InGa2P2As [Cm] | PET-OMAD-S (machine-learned potential) | elastic Debye temperature 319.1 K
Al3BN2P2 [P-4m2] | DFT-LDA | elastic Debye temperature 819.8 K
TaRh [P4/mmm] | GGA-PBEsol | elastic Debye temperature 335.1 K
Ag2AlAsS4 [P1] | HISS | elastic Debye temperature 208.5 K
HfTa2NbC4 [Pmm2] | GGA-PBEsol | elastic Debye temperature 620.5 K
LiLa2AuO2Te2 [P-4m2] | GGA-PBEsol | elastic Debye temperature 247.7 K
Cd3Mg2S4Se [R3m] | GGA-PBEsol | elastic Debye temperature 238.6 K
PtPdCuSn [I-4m2] | GGA-PBEsol | elastic Debye temperature 263.2 K
Hf2AlSi2 [Immm] | HSE03 | elastic Debye temperature 408.7 K
ScCd2 [P6/mmm] | HSE | elastic Debye temperature 278.3 K
MgHgZn2Se4 [R3m] | GGA-PBEsol | elastic Debye temperature 211.5 K
TiSn3C4 [P3m1] | GGA-PBEsol | elastic Debye temperature 456.6 K
Ge7Sn3 [Imm2] | PET-MAD-S 1.6 (machine-learned potential) | elastic Debye temperature 253.8 K
LiCd2InSe4 [I-42m] | GGA-PBEsol | elastic Debye temperature 186.0 K
NaAg4Cl5 [I4/mmm] | HISS+SOC | elastic Debye temperature 182.0 K
Cu3Ag [P-6m2] | HSE | elastic Debye temperature 279.6 K